Simulation summary

triclinic ordered AlTa0.5Nb0.5N2O [P1], +2% (001) biaxial strain
functional: DFT (PBE)
d_max from Al to its first coordination shell: 1.924 Å
perpendicular strain ε_⊥ along the (001) normal: -2.112 %

In2AlN3 [Imm2]
functional: DFT (PBEsol)
d_max from Al to its first coordination shell: 1.948 Å

orthorhombic Y2AlSi2 [Immm], [010] axis strained uniaxially by +3%
functional: DFT (r2SCAN)
d_max from Al to its first coordination shell: 2.649 Å
mean transverse strain ε_trans: -0.736 %

monoclinic InAlNSb [Cm], -2% (010) biaxial strain
functional: DFT (PBEsol)
d_max from Al to its first coordination shell: 1.911 Å
perpendicular strain ε_⊥ along the (010) normal: 1.420 %

orthorhombic aluminum tantalate [Pbcn], -1% (100) biaxial strain
functional: DFT (PBE)
d_max from Al to its first coordination shell: 1.926 Å
perpendicular strain ε_⊥ along the (100) normal: 0.914 %

monoclinic Ga4Al2P5As [Cm], -2% (001) biaxial strain
functional: DFT (PBEsol)
d_max from Al to its first coordination shell: 2.408 Å
perpendicular strain ε_⊥ along the (001) normal: 1.527 %

InAlPSb [Pmm2], +2.25% uniaxial strain along [100]
functional: DFT (PBEsol)
d_max from Al to its first coordination shell: 2.635 Å
mean transverse strain ε_trans: -0.626 %

monoclinic ordered Ga0.5Al1.5O3 [Cm], [001] axis strained uniaxially by +1.6%
functional: DFT (PBEsol)
d_max from Al to its first coordination shell: 2.022 Å
mean transverse strain ε_trans: -0.538 %